Computed values

Formula & Space group & Case & Functional & Remark & Substitution energy [eV] \\
\hline
Ta₅Te₂ & - & point defect Sb_Ta (next to 13 Ta and 1 Te) in a sheet, 1/20 substitution & HSE06 hybrid DFT & doubtful & 0.72 \\
Ba5Pt2In & Fmmm & Zn substituting for In, 1 in 4 & PET-OMAD-S (machine-learned potential) & - & 0.90 \\
ScS & P6₃/mmc, No. 194 & point defect In_Sc, 1/16 substitution & MACE-MPA-0 (machine-learned potential) & - & 3.65 \\
4H-SiC & - & point defect Sn_C (site 2 of 2), 1/36 substitution & GGA-PBEsol & doubtful: the cell isn't fully relaxed & 7.63 \\
BaTiO₃ & C222₁, No. 20 & point defect Sb_Ti (site 2 of 2), 1/6 substitution & r2SCAN meta-GGA & doubtful & 6.38 \\
AlB2-type MgB2 & P6/mmm & Re substituting for Mg, 1 in 24 & AM05 & doubtful: it includes the strain energy of another functional's geometry & -0.76 \\
Ba₁₁Sr₃ & C2/m, No. 12 & point defect La_Sr (12-fold site), 1/6 substitution & r2SCAN meta-GGA & - & 0.56 \\
monoclinic Ga₂S₃ & Cc, No. 9 & point defect Cd_Ga (site 2 of 2), 1/12 substitution & PET-OMat-S+D3(BJ) (machine-learned potential) & - & 1.31 \\
gurimite (Ba₃V₂O₈) & - & point defect Al_V, 1/4 substitution & r2SCAN meta-GGA & doubtful: two programs disagree under PBEsol & 4.88 \\
A15 Mo3Sn & Pm-3n & In substituting for Sn, 1 in 8 & GGA-PBEsol & - & 0.42 \\
A15 Nb₃Ge & - & point defect Rh_Ge, 1/8 substitution & HSE06 hybrid DFT & - & -0.07 \\
Nb₃CrFe₈ & Cm, No. 8 & point defect Co_Fe (site 1 of 4), 1/24 substitution & PET-OMat-S (machine-learned potential) & - & -0.02 \\
Mo₂C & P-31m, No. 162 & point defect Pb_Mo, 1/18 substitution & GGA-PBEsol & - & 4.24 \\
tetragonal YC2 & I4/mmm & Nb substituting for Y, 1 in 8 & BEEF-vdW & - & 2.62 \\
Rb2TaF2Br4 & C2/m & Se substituting for Br (site 2 of 2), 1 in 16 & GGA-PBEsol & - & 0.40 \\
Zr₃Ni₈Al & Cm, No. 8 & point defect Nb_Zr (next to 1 Al, 12 Ni and 3 Zr), 1/9 substitution & GGA-PBEsol & - & 0.98 \\